Computed values

Task: estimate the r²SCAN ΔSCF on r²SCAN+rVV10 geometries result for a Cl atom (in Cl3MoO; bonded to Mo, and to 3 Mo of the surface) of the adsorbed product of the step MoOCl4 → MoOCl3* + Cl* on pristine molybdenum (110) substrate (at a coverage of 0.89/nm²) (remark: not checked against measurements; the product may have lower forms).
Answer: Cl 2p3/2 core-level shift (CLS) from Cl bound to Mo in gas-phase MoOCl4 after conversion to the vacuum scale by adding the adsorbate-free surface's work function -1.60 eV, initial-state part of BE(Cl 2p3/2) + Φ(adsorbate-free surface) − BE(2p3/2 of Mo-bonded Cl in MoOCl4 gas) 0.78 eV and final-state term of ΔBE(Cl 2p3/2) vs. Cl bonded to Mo in gas-phase MoOCl4, after adding the work function Φ of the adsorbate-free surface -2.38 eV

Q: What does HSE give for Si_i in α-quartz SiO2 (space group P3_221) (overall spin moment 0 μB when the defect charge is +4, 1 μB when it is +3, metastable arrangement when it is +3) (remark: one charge is never the lowest (negative U); an unsure charge correction; one vibration describes it poorly; from an extrapolated curve; such values missed their lab check)?
A: The Huang–Rhys S of the final charge state +3 after a vertical transition at the geometry of charge state +4 is 130.

Task: estimate the r²SCAN + a Boltzmann size-effect model result for L21 LuCu2In (monocrystalline with (110) top facet, current flow along [1-10], zero surface specularity) (remark: not checked against measurements; its bulk resistivity comes from a calculation that missed its lab check).
Answer: 295 K resistivity of a 5 nm-thick film 28.6 μΩ-cm, 295 K resistivity of a 10 nm-thick film 21.9 μΩ-cm and 295 K resistivity of a 20 nm-thick film 17.9 μΩ-cm

Q: What does rev-vdW-DF2 give for the reaction SiF3CH3* → CH3* + SiF3* on Si-terminated CoSi2(111) (remark: not checked against measurements)?
A: The reaction energy with each species adsorbed separately is -0.48 eV.

Q: What does r²SCAN give for interstitial Ni in NiSi (space group Pnma) (in an open site, not as a dumbbell, lowest such form found)?
A: The relaxation volume in a 96-site supercell is 12.6 Å^3 and the Bader charge on the interstitial Ni atom is -1.22 e.

Q: What does PBEsol on r²SCAN+rVV10 geometries give for a substrate-free HfO2 film with a thickness of 8 cation layers, cut parallel to the (011) plane of the polar Pca21 crystal (polar axis: c, biaxial strain: -3%, adsorbates: none) (remark: not checked against measurements)?
A: The energy of the corresponding bulk at the same strain with respect to unstrained monoclinic (P21/c) bulk is 136.1 meV per cation.

Task: estimate the GGA-PBEsol result for wurtzite AlN with Zn on 4.17% of the cation sites and Si on 4.17% of the cation sites (stress-free, one quasi-random Al44Zn2Si2N48 cell, single domain) (remark: the same calculation in r2SCAN+rVV10 missed its lab check).
Answer: 33 component of the piezoelectric strain tensor d 5.7 pm/V, 31 component of the piezoelectric strain tensor d -2.4 pm/V, 15 component of the piezoelectric strain tensor d -3.1 pm/V and d33,f piezo coefficient of a clamped thin film (c-axis direction) 4.27 pm/V

Task: estimate the transition-state theory with Eckart tunneling on r²SCAN-D4//ωB97X-D3(BJ) result for gas-phase silyl group transfer between WCl5 and SiH2Cl2 producing W(SiHCl2)Cl4 and HCl (remark: not checked against measurements; strong spin-orbit coupling is left out).
Answer: log₁₀ of the rate coefficient in cm³ molecule⁻¹ s⁻¹ at 100 °C in the high-pressure limit -30.1, log₁₀ of the rate coefficient in cm³ molecule⁻¹ s⁻¹ at 200 °C in the high-pressure limit -26.8, log₁₀ of the rate coefficient in cm³ molecule⁻¹ s⁻¹ at 300 °C in the high-pressure limit -24.6 and log₁₀ of the rate coefficient in cm³ molecule⁻¹ s⁻¹ at 400 °C in the high-pressure limit -23.1